Computed values

r2SCAN+rVV10 gives Cs2TlBiBr6 (Fm-3m) a volume of 41.2 Å³ per atom.

DFT (r2SCAN) gives SmTcPO (P4/nmm, #129) a density of 7.40 g/cm³, an energy above competing phases of 7 meV/atom and a states at Fermi level of 0.45 per eV per atom.

an independent-particle absorption spectrum (r2SCAN, shifted to HSE06's gap) predicts that CsTl(NO3)2 (Pmm2, #25) (gap: HSE06, wavelength: 589, thickness: 500) has a computed height of the onset of absorption above the band gap of 0.86 eV, an absorption coefficient at 589 nm of 0.00 per μm, a limiting solar efficiency of a film 500 nm thick of 0.0 % and a Abbe number of 37.9.

DFT (r2SCAN) gives intermetallic HgTl3 (Pm-3m, #221) a net magnetic moment of 0.00 μB per atom.

r2SCAN+rVV10 predicts that K3Ba3SbP2 (P-62m, #189) has a net magnetic moment of 0.00 μB per atom.

DFT (r2SCAN) predicts that intermetallic Ba5Cd2Ga3Pb (P-6m2, #187) has a formation energy of -0.53 eV per atom.

rev-vdW-DF2 predicts that NaBaOI (P4/nmm) has a formation energy of -1.79 eV per atom.

DFT (r2SCAN) predicts that LiH4Cl5 (I-4, #82) has a computed least direct gap of 6.21 eV.

DFT (r2SCAN) predicts that Bi2CdS3Cl2 (C2/m, #12) has a net magnetic moment of 0.00 μB per atom.

DFT (r2SCAN) gives lithium dysprosium antimonide (Li3DySb2) (P-3m1, #164) a density of 5.55 g/cm³, an energy above competing phases of -13 meV/atom and a states at Fermi level of 0.01 per eV per atom.

DFT-PBEsol predicts that Nb2Ga2C (R-3m) has a phonon-limited resistivity at 300 K along the best direction of 42.64 μΩ cm, a ratio of the highest to the lowest resistivity by direction of 2.59 and a resistivity at 300 K of a square wire 8 nm wide of 55.4 μΩ cm.

DFT-PBEsol gives intermetallic Ta2ReOs (Fm-3m, #225) a net magnetic moment of 0.00 μB per atom.

DFT (r2SCAN) gives TaON (tantalum oxide nitride) (Pca21, #29) a density of 11.23 g/cm³ and a cohesive energy of 7.31 eV/atom.

r2SCAN+rVV10 predicts that zinc gold chloride (ZnAu2Cl4) (I-4, #82) has a computed least direct gap of 1.11 eV.

r2SCAN+rVV10 predicts that Hg2BrF (I4mm) has a density of 8.17 g/cm³ and a cohesive energy of 1.81 eV/atom.

DFT (r2SCAN) gives KTl2BS3 (Cm) a density of 4.87 g/cm³, an energy above competing phases of 44 meV/atom and a cohesive energy of 3.59 eV/atom.